Computed values

| crystal | case | theory | remark | result |
|---|---|---|---|---|
| gaseous GeMe2 | name: dimethylgermanium | B2GP-PLYP-D3(BJ)//ωB97X-D3(BJ) | not checked against measurements; a structure keeps a stray imaginary mode | IP_vert 8.24 eV; adiabatic IP 7.81 eV; electron affinity at the fixed neutral geometry 0.41 eV; adiabatic electron affinity EA_ad 0.50 eV |
| gaseous NbF2Cl3 | name: trichlorodifluoroniobium | ωB97M-V//ωB97X-D3(BJ) | not checked against measurements | IP_vert 12.37 eV; adiabatic IP 10.67 eV; electron affinity at the fixed neutral geometry 2.10 eV; adiabatic electron affinity EA_ad 3.23 eV; VDE (anion) 3.65 eV |